Simulation summary

Within r²SCAN+rVV10, a Co substitutional on Ir (Co_Ir) (8-fold site) in Ir2PtNiAl4 (space group P4mm) (site fraction 1/8) is found to have a N(E) within ~0.4 eV of E_F of 0.292 states/eV per atom.
Within PET-OMAD-S (machine-learned potential), ordered RuPdSb0.25As0.75 (space group P-43m) is found to have a cell volume per atom of 16.2 A^3/atom.
An As substitutional on Te (As_Te) in KAuTe2 (space group P4/mbm) (site fraction 1/16) was studied in GW (G₀W₀@r²SCAN), where its calculated largest E_g near the Fermi energy equals 1.023 eV and its calculated E_LUMO − E_HOMO equals 1.023 eV.
A P substitutional on Sb (P_Sb) in Li3SbS4 (space group I-42m) (site fraction 1/8) was studied in DFT (PBEsol), where its substitution energy equals -0.72 eV.
Within DFT (PBEsol), the (1 0 0) facet of YGe3 (space group Cmcm) (10.0 Å thick film) is found to have a specific surface energy of 1.35 J/m^2.
Within DFT (PBEsol), ThAu2Si2 (space group I4/mmm) is found to have a heat of formation of -0.63 eV atom⁻¹.
Within HSEsol, a N substitutional on O (N_O) in Ba2CoWO6 (space group Fm-3m) (8.33% N substitution) is found to have a total spin magnetic moment of the cell of 5.377 μ_B and a highest spin magnetic moment among all atomic sites of 2.807 μ_B.
Within BEEF-vdW, ordered SrGa0.5Al3.5 (space group P-4m2) is found to have a N(E) within ~0.4 eV of E_F of 0.262 states/eV per atom.
Within hybrid DFT (HSE06), the (11-20) facet of KScS2 (space group R-3m) (5.7 Å thick film) is found to have a calculated lowest direct bandgap of 2.650 eV.
LaYGa2 (space group P4/mmm) was studied in DFT (PBEsol) (remark: without LO-TO splitting), where its highest optical phonon frequency at Γ equals 153 cm^-1.
The (0 1 0) facet of WMo2Ge6 (space group Immm) (12.3 Å thick film) was studied in r²SCAN+SOC, where its N(E) within ~0.2 eV of E_F equals 0.539 states/eV per atom.
Within rVV10, the (100) surface of U2Ir2In (space group P4/mbm) (11.4 Å film) is found to have a N(E) within ~0.2 eV of E_F of 2.018 states/eV per atom, a spin polarization near the Fermi level of 61.84 % and a highest spin magnetic moment among all atomic sites of 2.095 μ_B.
A Sn substitutional on Ga (Sn_Ga) in CaGaAlS4 (space group C2/c) (site fraction 1/6) was studied in DFT (PBEsol), where its substitution energy equals 1.45 eV.
Within rVV10, LaCo2BP (space group I4mm) is found to have a N(E) within ~0.4 eV of E_F of 0.631 states/eV per atom.
Within HSE12s, the (0 0 1) facet of Ta3Mo (space group P4/nmm) (13.0 Å thick film) is found to have a N(E) within ~0.2 eV of E_F of 0.661 states/eV per atom.
PdCuAl2 (space group Fm-3m) was studied in optB88-vdW, where its N(E) within ~0.4 eV of E_F equals 0.201 states/eV per atom.
Within DFT (r2SCAN), the (0 1 0) facet of RuNi5 (space group Pmmn) (7.5 Å thick film) is found to have a calculated energy band gap of 0.00 eV.
Within DFT (LDA), the (0 1 0) facet of Rh5Sn (space group Cmmm) (5.8 Å thick film) (remark: doubtful: it includes the strain energy of another functional's geometry) is found to have a specific surface energy of 3.18 J/m^2.
The (1 0 0) facet of Ti4Mo3 (space group C2/m) (9.5 Å thick film) was studied in hybrid DFT (HSE06) (remark: doubtful: it includes the strain energy of another functional's geometry), where its specific surface energy equals 2.71 J/m^2.
Within PET-OMat-S (machine-learned potential), Sn2Ge2Si9C (space group Cm) is found to have a heat of formation of 0.19 eV atom⁻¹.
Within DFT (r2SCAN), the (1 1 1) facet of Rb2PoBr6 (space group Fm-3m) (12.5 Å thick film) is found to have a specific surface energy of 0.06 J/m^2.
Within vdW-DF2, a neutral missing Au atom (v_Au) (next to 6 Ba and 1 Pt) in Ba6PtAu2Zn (space group R3) (30-atom cell, μ_i = μ_i(pure element)) (remark: doubtful: it includes the strain energy of another functional's geometry) is found to have a ΔE_f of 1.89 eV.
CsPbBiCl6 (space group P312) was studied in PET-OMat-S (machine-learned potential), where its C44 equals 4.88 GPa, its Poisson's ratio (Voigt–Reuss–Hill average) equals 0.329, its longitudinal sound velocity v_l (polycrystalline) equals 2.192 km/s, its transverse elastic wave velocity in the polycrystal equals 1.107 km/s and its Debye temperature (elastic) equals 107.4 K.
Al5NP3As (space group Imm2) was studied in DFT (r2SCAN), where its cell volume per atom equals 18.4 A^3/atom.